Computed values

With r2SCAN+rVV10, we obtain for Mg substituting for Ti in TiRhCo4 in F-43m (1 in 4) (remark: doubtful) a ΔE_sub of 1.35 eV.
Calculations on a substitutional As impurity at the Ge site in ZrNiGe in P4/nmm (1-in-8 replacement) with DFT-LDA (remark: doubtful: it includes the strain energy of another functional's geometry) yield a ΔE_sub of -0.68 eV.
With r2SCAN meta-GGA, we obtain for In substituting for Al in MoCuAl4 in I4/mmm (1 in 16) a ΔE_sub of 0.49 eV.
Calculations on a substitutional C impurity at the B site in CaPt₃B in P6̄m2 (1-in-6 replacement) with DFT-LDA (remark: doubtful: it includes the strain energy of another functional's geometry) yield a ΔE_sub of 2.89 eV.
Calculations on a substitutional Sb impurity at the S site (next to 1 Bi and 2 In) in Bi₂InS₄I in C2/m (1-in-24 replacement) with r2SCAN+rVV10 (remark: doubtful: it includes the strain energy of another functional's geometry) yield a ΔE_sub of 2.60 eV.
Calculations on a substitutional Ni impurity at the Au site in SrAuP in P6₃/mmc (1-in-8 replacement) with mBEEF (remark: doubtful: it includes the strain energy of another functional's geometry) yield a ΔE_sub of 0.41 eV.
Calculations on a substitutional Ag impurity at the Cu site in CuO in I4/m (1-in-16 replacement) with TM (remark: doubtful: it includes the strain energy of another functional's geometry) yield a ΔE_sub of 0.82 eV.
Calculations on a substitutional Pt impurity at the Ag site in MgAg₂In in Fm3̄m (1-in-16 replacement) with DFT (PBEsol) yield a ΔE_sub of -1.21 eV.
With OFR2, we obtain for a substitutional Li impurity at the Zn site in B2 YbZn in Pm3̄m (1-in-16 replacement) (remark: doubtful: it includes the strain energy of another functional's geometry) a ΔE_sub of 0.83 eV.
With HSE06 hybrid DFT, we obtain for a substitutional Cl impurity at the F site (site 3 of 4) in TlInTiF₆ in Cm (1-in-24 replacement) a ΔE_sub of 2.10 eV.
Calculations on a substitutional Pt impurity at the Pd site in Ca₆Pd₂Ge in P31m (1-in-6 replacement) with HSE06 hybrid DFT yield a ΔE_sub of -0.53 eV.
With PET-OMat-S (machine-learned potential), we obtain for Ti substituting for Sc (12-fold site) in Sc6ZnTe2 in P-62m (1 in 18) a ΔE_sub of 0.41 eV.
With HSE06 hybrid DFT, we obtain for a substitutional Al impurity at the Cd site in ordered Mg₀.₅Cd₀.₂₅Hg₀.₂₅Se in P3m1 (1-in-4 replacement) (remark: doubtful: it includes the strain energy of another functional's geometry) a ΔE_sub of 0.42 eV.
With PET-OMat-S (machine-learned potential), we obtain for Se substituting for P in Cs3BP2 in C2/c (1 in 8) a ΔE_sub of -0.45 eV.
With r2SCAN meta-GGA, we obtain for a substitutional Ga impurity at the Co site (site 1 of 5) in Fe₃Co₅ in P4mm (1-in-20 replacement) a ΔE_sub of 0.17 eV.
Calculations on a substitutional Te impurity at the Si site in MgSiO₃ ilmenite (1-in-8 replacement) with r2SCAN+rVV10 yield a ΔE_sub of 8.56 eV.
With r2SCAN+SOC, we obtain for a substitutional Ti impurity at the Nb site (next to 9 Nb and 5 Ta) in Ta₂Nb₅ in C2/m (1-in-20 replacement) (remark: doubtful: it includes the strain energy of another functional's geometry) a ΔE_sub of 0.09 eV.
With PET-OMat-S (machine-learned potential), we obtain for Au substituting for Mg (site 2 of 2) in MgHgS2 in Cm (1 in 8) a ΔE_sub of 3.60 eV.
With HSE06 hybrid DFT, we obtain for a substitutional Re impurity at the P site in CuPN₂ in I4̄2d (1-in-10 replacement) (remark: doubtful: two programs disagree under PBEsol) a ΔE_sub of 3.20 eV.
With BEEF-vdW, we obtain for a substitutional Li impurity at the Mg site in MgGa₂Se₂Te₂ in C2 (1-in-5 replacement) (remark: doubtful: it includes the strain energy of another functional's geometry) a ΔE_sub of 0.80 eV.
Calculations on a substitutional Bi impurity at the P site in CdSnP₂ chalcopyrite (1-in-16 replacement) with DFT (PBEsol) yield a ΔE_sub of 0.87 eV.
Calculations on a substitutional Zn impurity at the Ga site (next to 4 Sb) in Ga₆AsSb₅ in C2 (1-in-24 replacement) with BEEF-vdW (remark: doubtful: it includes the strain energy of another functional's geometry) yield a ΔE_sub of 0.44 eV.
With r2SCAN-L, we obtain for a substitutional Au impurity at the Pd site in PdIn in Pm3̄m (1-in-16 replacement) (remark: doubtful: it includes the strain energy of another functional's geometry) a ΔE_sub of 0.94 eV.
With mBEEF, we obtain for a substitutional In impurity at the W site in WPt₂ in Immm (1-in-9 replacement) (remark: doubtful: it includes the strain energy of another functional's geometry) a ΔE_sub of 0.79 eV.
With r2SCAN+rVV10, we obtain for Ag substituting for Cu (6-fold site) in ScCu5 in P6/mmm (1 in 30) a ΔE_sub of 0.55 eV.
With r2SCAN meta-GGA, we obtain for W substituting for Hf in Al4Hf2NbC6 in R-3m (1 in 8) (remark: doubtful) a ΔE_sub of 2.89 eV.
With DFT (PBEsol), we obtain for Hg substituting for Al (next to 6 Al, 1 Co, 1 Cu and 3 Rh) in RhCoCu2Al6 in P3m1 (1 in 18) a ΔE_sub of 1.61 eV.
With r2SCAN meta-GGA, we obtain for a substitutional Si impurity at the Al site (site 1 of 2) in Ga₄Al₂N₃P₃ in P2 (1-in-8 replacement) a ΔE_sub of 1.06 eV.
Calculations on a substitutional Si impurity at the Al site (site 1 of 2) in RuNiCu₂Al₄ in Amm2 (1-in-16 replacement) with HSE06 hybrid DFT (remark: doubtful: it includes the strain energy of another functional's geometry) yield a ΔE_sub of 0.76 eV.
Calculations on a substitutional Na impurity at the Zn site in hexagonal ZnS (1-in-18 replacement) with r2SCAN+D3(BJ) yield a ΔE_sub of 1.35 eV.
With r2SCAN+rVV10, we obtain for a substitutional Ta impurity at the Sn site in rutile SnO₂ in P4₂/mnm (1-in-8 replacement) (remark: doubtful: it includes the strain energy of another functional's geometry) a ΔE_sub of -2.55 eV.
Calculations on a substitutional Zn impurity at the Ag site (site 3 of 4) in ordered AgTe₀.₅S₀.₅ in P1 (1-in-16 replacement) with DFT (PBEsol) yield a ΔE_sub of 0.03 eV.